DFT results

compound; symmetry; functional; remark; energy relative to the composition-weighted average of WMoSi4 and WVSi4 in their C2/m forms [meV/atom]
MoVW2Si8; P-1, no. 2; r2SCAN; doubtful: it includes the strain energy of another functional's geometry; 0.896